Computed values

1. film of CsCl-type HoMg(110) on cubic Y2O3(110): r2SCAN+rVV10 with HSE06 band edges (remark: this method failed a lab check: a barrier's change between two metals on one substrate; 4f levels left out) electron barrier 0.88 eV, hole barrier 4.80 eV
2. In0.8125Ga0.1875P0.625Sb0.375/In0.0625Al0.0625Ga0.875Sb on InAs(001): HSE06 + SOC electron barrier from the first layer into the second 0.417 eV, hole barrier from the first layer into the second -0.381 eV, calculated first layer's gap 0.566 eV, calculated second layer's gap 0.601 eV
3. Fm-3m BaSe(100) on R-3m BaTiF6(10-10): r2SCAN+rVV10 work of separation 0.26 J/m², shortest distance across 2.74 Å, interface dipole -0.16 eV
4. orthorhombic CaCl2(010)/cubic Y2O3(110) interface: r2SCAN+rVV10 with HSE06 band edges valence offset (film less substrate) -0.38 eV, conduction offset (film less substrate) 0.99 eV
5. tetragonal PbTiO3(210) with a cation-ordered rock-salt Li3NbO4(100) overlayer: r2SCAN+rVV10 shortest distance across 1.91 Å, interface dipole -0.52 eV
6. largely disordered AuCa gate electrode on amorphous HfO2: r2SCAN with HSE06 band edges (remark: a learned potential made the glass; doubtful) hole barrier 4.665 eV
7. Mo-terminated Mo3Si(001) covered by RuAl(110): r2SCAN+rVV10 work of separation 3.94 J/m², work of adhesion (at most twice the metal's surface energy) 3.94 J/m², contact angle 63 degrees, spacing 1.71 Å
8. CaAg on 6H-SiC(0001): r2SCAN interface energy 1.54 J/m²